crystal; case; functional; remark; result
gaseous Ru(allyl)Cl(CO); name: (allyl)(carbonyl)chlororuthenium; B2GP-PLYP-D3(BJ)//ωB97X-D3(BJ); not checked against measurements; "vertical ionisation energy (VIE) 8.69 eV; adiabatic ionization potential 8.46 eV; VEA 0.68 eV; electron affinity (adiabatic) 1.59 eV; VDE (anion) 3.12 eV"
gaseous HfFCl; name: chlorofluorohafnium; B2GP-PLYP-D3(BJ)//ωB97X-D3(BJ); not checked against measurements; "vertical ionisation energy (VIE) 7.95 eV; adiabatic ionization potential 7.54 eV; VEA 0.98 eV; electron affinity (adiabatic) 1.15 eV; VDE (anion) 1.37 eV"
gaseous C2F5Br; name: bromopentafluoroethane; r2SCAN-D4//ωB97X-D3(BJ); "this method's mean absolute error is over its lab check's limit; an electronic state is unsure"; vertical ionisation energy (VIE) 11.53 eV
gaseous TiF4(NH3); name: amminetetrafluorotitanium; PBE0-D3(BJ)//ωB97X-D3(BJ); not checked against measurements; "vertical ionisation energy (VIE) 12.42 eV; adiabatic IP (cation fragments into a weakly bound complex) 10.20 eV; VEA 0.31 eV; electron affinity (adiabatic) 1.02 eV; VDE (anion) 1.93 eV"
gaseous IrMeF3; name: trifluoro(methyl)iridium; ωB97M-V//ωB97X-D3(BJ); "not checked against measurements; a ground state's spin is unsure"; "vertical ionisation energy (VIE) 11.00 eV; adiabatic ionization potential 9.63 eV; VEA 3.30 eV; electron affinity (adiabatic) 3.82 eV"
gaseous HfMe(NMe2); name: (dimethylamido)(methyl)hafnium; CCSD(T)//ωB97X-D3(BJ); "not checked against measurements; the spin-orbit correction may lower a closed shell slightly too much"; "vertical ionisation energy (VIE) 6.47 eV; adiabatic ionization potential 6.30 eV"
gaseous C5F10O; name: perfluoro(3-methyl-2-butanone); B2GP-PLYP-D3(BJ)//ωB97X-D3(BJ); -; "vertical ionisation energy (VIE) 11.94 eV; adiabatic ionization potential 11.31 eV; electron affinity (adiabatic) 1.49 eV"
gaseous GaF2(OH); name: difluoro(hydroxo)gallium; B2GP-PLYP-D3(BJ)//ωB97X-D3(BJ); not checked against measurements; "vertical ionisation energy (VIE) 12.93 eV; adiabatic ionization potential 11.91 eV; VEA 0.35 eV; electron affinity (adiabatic) 1.34 eV; VDE (anion) 2.70 eV"
gaseous RhCp(chd); name: (1,3-cyclohexadiene)(cyclopentadienyl)rhodium; PBE0-D3(BJ)//ωB97X-D3(BJ); not checked against measurements; "vertical ionisation energy (VIE) 7.09 eV; adiabatic ionization potential 6.58 eV"
gaseous SiClBr2; name: dibromochlorosilyl radical; CCSD(T)//ωB97X-D3(BJ); not checked against measurements; "vertical ionisation energy (VIE) 8.80 eV; VEA 2.09 eV; electron affinity (adiabatic) 3.07 eV; VDE (anion) 3.83 eV"
gaseous PtI; name: platinum monoiodide; ωB97M-V//ωB97X-D3(BJ); "not checked against measurements; includes a large, rough spin-orbit shift"; "vertical ionisation energy (VIE) 8.68 eV; electron affinity (adiabatic) 2.07 eV"
gaseous nBuOH; name: 1-butanol; PBE0-D3(BJ)//ωB97X-D3(BJ); -; vertical ionisation energy (VIE) 10.09 eV
gaseous Ir(CO)(NO); name: carbonyl(nitrosyl)iridium; B2GP-PLYP-D3(BJ)//ωB97X-D3(BJ); "not checked against measurements; the double hybrid and the other functionals disagree; spin-contaminated"; "vertical ionisation energy (VIE) 9.65 eV; adiabatic ionization potential 9.52 eV"
gaseous ZnMe(CH2Ph); name: (benzyl)(methyl)zinc; r2SCAN-D4//ωB97X-D3(BJ); this method's mean absolute error is over its lab check's limit; vertical ionisation energy (VIE) 7.68 eV
gaseous SiHFBr2; name: dibromofluorosilane; B2GP-PLYP-D3(BJ)//ωB97X-D3(BJ); -; "vertical ionisation energy (VIE) 11.01 eV; adiabatic ionization potential 10.56 eV"
gaseous SeF; name: selenium monofluoride; B2GP-PLYP-D3(BJ)//ωB97X-D3(BJ); not checked against measurements; "vertical ionisation energy (VIE) 9.83 eV; adiabatic ionization potential 9.75 eV; VEA 2.03 eV; VDE (anion) 2.28 eV"
gaseous SiH(NEt2); name: (diethylamido)hydridosilicon; PBE0-D3(BJ)//ωB97X-D3(BJ); not checked against measurements; "vertical ionisation energy (VIE) 8.12 eV; adiabatic ionization potential 7.64 eV"
gaseous ScCl2(NCO); name: dichloro(isocyanato)scandium; CCSD(T)//ωB97X-D3(BJ); not checked against measurements; "vertical ionisation energy (VIE) 11.18 eV; adiabatic ionization potential 10.70 eV; VEA 1.53 eV; electron affinity (adiabatic) 1.79 eV; VDE (anion) 2.14 eV"
gaseous Si5H12; name: neopentasilane; CCSD(T)//ωB97X-D3(BJ); -; "vertical ionisation energy (VIE) 9.85 eV; adiabatic ionization potential 8.91 eV"
gaseous SiCl3(NCO); name: trichloro(isocyanato)silane; PBE0-D3(BJ)//ωB97X-D3(BJ); not checked against measurements; "vertical ionisation energy (VIE) 11.21 eV; adiabatic ionization potential 10.96 eV; electron affinity (adiabatic) 0.80 eV; VDE (anion) 2.99 eV"
gaseous AsH2(NEt2); name: (diethylamino)arsine; r2SCAN-D4//ωB97X-D3(BJ); not checked against measurements; vertical ionisation energy (VIE) 7.98 eV
gaseous GaI; name: gallium monoiodide; CCSD(T)//ωB97X-D3(BJ); -; vertical ionisation energy (VIE) 9.04 eV
gaseous TiF2Cl; name: chlorodifluorotitanium; PBE0-D3(BJ)//ωB97X-D3(BJ); -; vertical ionisation energy (VIE) 9.59 eV
gaseous InMe(OSiMe3); name: methyl(trimethylsiloxo)indium; r2SCAN-D4//ωB97X-D3(BJ); not checked against measurements; "vertical ionisation energy (VIE) 7.44 eV; adiabatic ionization potential 6.46 eV; VEA 1.36 eV; electron affinity (adiabatic) 1.82 eV; VDE (anion) 2.15 eV"
gaseous PH2(OMe); name: methoxyphosphine; CCSD(T)//ωB97X-D3(BJ); not checked against measurements; "vertical ionisation energy (VIE) 10.06 eV; adiabatic ionization potential 8.91 eV"
gaseous SiHFCl; name: chlorofluorosilyl radical; r2SCAN-D4//ωB97X-D3(BJ); not checked against measurements; "vertical ionisation energy (VIE) 9.32 eV; VEA 1.06 eV; VDE (anion) 2.51 eV"
gaseous MoH(CO); name: carbonylhydridomolybdenum; ωB97M-V//ωB97X-D3(BJ); not checked against measurements; "vertical ionisation energy (VIE) 7.83 eV; adiabatic ionization potential 6.98 eV; VEA 0.67 eV"
gaseous SiBrI3; name: bromotriiodosilane; B2GP-PLYP-D3(BJ)//ωB97X-D3(BJ); -; vertical ionisation energy (VIE) 9.32 eV
gaseous GeCl3(dmp); name: trichloro(3-dimethylaminopropyl)germane; r2SCAN-D4//ωB97X-D3(BJ); not checked against measurements; "vertical ionisation energy (VIE) 8.58 eV; adiabatic ionization potential 7.57 eV; electron affinity (adiabatic) 1.42 eV; VDE (anion) 2.79 eV"
gaseous AsCl3; name: arsenic trichloride; PBE0-D3(BJ)//ωB97X-D3(BJ); -; vertical ionisation energy (VIE) 10.64 eV
gaseous IrF2(NH2); name: amidodifluoroiridium; ωB97M-V//ωB97X-D3(BJ); not checked against measurements; "vertical ionisation energy (VIE) 9.16 eV; adiabatic ionization potential 9.03 eV; VEA 0.95 eV; electron affinity (adiabatic) 2.12 eV; VDE (anion) 2.67 eV"
gaseous AlCl2(OH2); name: aquadichloroaluminium; ωB97M-V//ωB97X-D3(BJ); not checked against measurements; "vertical ionisation energy (VIE) 7.64 eV; adiabatic ionization potential 6.18 eV; VEA 1.07 eV; electron affinity (adiabatic, anion in loosely held pieces) 2.07 eV; negative-ion vertical detachment energy (ion made up of loosely held fragments) 3.37 eV"